Relaxed structures from a DFT study of a vacancy of O next to a vacancy of O in Al2O3 (C2/m); on the O site with 3 Al at a mean 1.83 Å and the O site with 3 Al at a mean 1.79 Å

They can include metastable forms, forms that only their symmetry keeps from distorting, and reference structures, such as a clean host or a free molecule. Many lattices were held, and may come from another functional. Learned potentials proposed many of the starting structures, and made any amorphous part.

A supercell with the defect (76 Al and 112 O atoms, charge -1, net moment 1 μB), relaxed in HSE06:
188
Lattice="1.3533 11.64 -5.4554 -10.4556 5.82 -5.4297 3.1978 7.275 10.8979" pbc="T T T"
Al -8.437 14.553 -9.275
Al -8.437 17.462 -9.271
O -8.055 11.648 -7.564
O -8.045 14.554 -7.566
O -8.044 17.464 -7.562
Al -5.219 13.037 -7.056
Al -5.214 15.981 -7.06
O -4.311 11.559 -6.772
O -4.291 14.515 -6.767
Al -8.351 10.191 -6.418
Al -8.35 13.098 -6.424
Al -2.447 14.538 -6.442
Al -8.347 16.011 -6.429
O -6.553 10.233 -5.769
O -0.61 11.636 -5.816
O -6.516 13.097 -5.807
O -6.507 15.999 -5.811
O -6.505 18.909 -5.814
O -8.507 8.728 -5.058
O -2.598 10.183 -5.084
O -8.522 11.66 -5.056
O -2.601 13.088 -5.078
O -8.501 14.555 -5.064
O -2.592 15.996 -5.08
Al -6.653 5.832 -4.459
Al -6.667 8.724 -4.464
Al -0.765 10.186 -4.463
Al -0.762 13.093 -4.453
Al -6.653 17.451 -4.454
Al -6.673 11.632 -4.445
Al -6.663 14.543 -4.448
Al -6.675 20.367 -4.449
O -4.802 8.72 -4.174
O 1.078 10.185 -4.135
O -4.825 11.642 -4.113
O 1.078 13.095 -4.127
O -4.82 14.547 -4.12
O -4.81 17.452 -4.132
Al -3.878 7.259 -3.844
Al -3.893 10.185 -3.842
Al -3.889 13.093 -3.827
Al -3.883 16 -3.831
O -6.967 4.365 -3.31
O -6.964 7.276 -3.303
O -1.064 8.729 -3.329
O -6.966 10.175 -3.298
O -1.073 11.636 -3.318
O -6.972 13.093 -3.305
O -1.065 14.55 -3.31
O -6.962 15.999 -3.31
O -6.923 18.899 -3.321
O -6.964 21.829 -3.311
O -3.488 4.353 -2.122
O -3.49 7.273 -2.131
O -3.494 10.181 -2.133
O -3.485 13.094 -2.122
O -3.487 16.004 -2.127
O -3.488 18.916 -2.132
Al -0.663 5.819 -1.608
Al -6.567 7.264 -1.601
Al -0.67 8.734 -1.618
Al -6.569 10.179 -1.595
Al -0.669 11.643 -1.609
Al -6.567 13.092 -1.599
Al -0.659 14.557 -1.593
Al -6.568 16.002 -1.6
Al -0.666 17.475 -1.617
Al -6.569 18.913 -1.609
Al -6.572 21.82 -1.605
O 0.263 4.365 -1.309
O -5.634 5.804 -1.312
O 0.261 7.281 -1.323
O -5.632 8.722 -1.314
O 0.266 10.186 -1.326
O -5.633 11.637 -1.308
O 0.267 13.094 -1.324
O -5.632 14.547 -1.313
O 0.265 16.021 -1.322
O -5.634 17.457 -1.314
O -5.635 20.369 -1.315
Al -3.794 5.814 -0.992
Al -3.793 8.73 -0.99
Al -3.789 11.643 -0.983
Al 2.102 13.107 -0.977
Al -3.785 14.552 -0.98
Al -3.788 17.458 -0.987
Al -3.795 20.369 -0.991
O -1.961 2.902 -0.363
O -1.963 5.82 -0.368
O -1.962 8.731 -0.37
O -7.86 10.191 -0.35
O -1.961 11.636 -0.366
O -7.861 13.097 -0.352
O -1.963 14.556 -0.369
O -1.957 17.467 -0.381
O -3.948 7.276 0.373
O -3.946 10.188 0.374
O 1.964 11.636 0.365
O -3.942 13.098 0.376
O 1.959 14.552 0.381
O -3.945 16.006 0.371
O -3.953 18.926 0.362
O -3.948 21.827 0.376
Al -2.114 4.362 1.004
Al -2.116 7.285 0.998
Al -2.108 10.206 1.004
Al -8.014 11.644 1.009
Al -2.095 13.122 1.026
Al -2.095 16 1.022
Al -2.108 18.92 0.988
O -0.276 4.367 1.329
O -0.277 7.287 1.326
O -6.174 8.735 1.326
O -0.265 10.204 1.322
O -6.17 11.645 1.333
O -0.267 13.116 1.332
O -6.166 14.552 1.335
O -6.169 17.46 1.331
O -0.264 18.908 1.307
O -6.173 20.372 1.33
O -0.247 15.971 1.353
Al 0.662 2.911 1.62
Al 0.651 5.828 1.622
Al -5.247 7.276 1.618
Al 0.661 8.745 1.613
Al -5.239 10.188 1.622
Al 0.672 11.67 1.618
Al -5.23 13.097 1.626
Al -5.228 16.007 1.626
Al 0.658 17.442 1.608
Al -5.235 18.915 1.621
Al 0.735 14.526 1.842
O -2.421 5.826 2.13
O -2.42 8.744 2.132
O -2.423 11.653 2.139
O -2.398 14.557 2.145
O -2.428 17.492 2.094
O -2.417 20.371 2.131
O 1.056 2.913 3.328
O 1.056 5.82 3.327
O 1.058 8.731 3.323
O -4.845 10.186 3.331
O 1.069 11.61 3.327
O -4.849 13.089 3.334
O -4.865 16.015 3.339
O 1.083 17.481 3.309
O 1.049 20.359 3.322
Al -2.019 8.763 3.84
Al -2.014 11.717 3.845
Al -2.063 17.31 3.832
Al -1.878 14.796 3.862
O -1.089 7.297 4.123
O -1.096 10.226 4.132
O -6.995 11.634 4.149
O -1.072 13.171 4.131
O -6.984 14.543 4.153
Al 0.756 13.107 4.42
Al 0.737 16 4.423
Al 0.747 4.357 4.482
Al 0.754 7.275 4.457
Al 0.748 10.184 4.465
Al -5.146 11.643 4.471
Al -5.115 14.549 4.466
Al 0.729 18.901 4.452
O -3.313 8.738 5.086
O 2.599 10.177 5.083
O -3.311 11.646 5.091
O 2.596 13.092 5.065
O -3.298 14.54 5.114
O 2.576 15.983 5.054
O 0.606 5.827 5.821
O 0.606 8.73 5.821
O 0.612 11.627 5.823
O -5.304 13.089 5.835
O 0.641 14.497 5.843
Al 2.448 8.73 6.443
Al 2.441 11.633 6.44
Al 2.443 14.538 6.439
Al -3.463 10.189 6.453
O -1.62 10.177 6.779
O -1.617 13.081 6.787
Al -0.689 8.719 7.067
Al -0.681 11.629 7.064
O 2.14 7.278 7.579
O 2.138 10.18 7.585
O 2.15 13.084 7.581
Al 2.532 7.273 9.29
Al 2.542 10.178 9.293
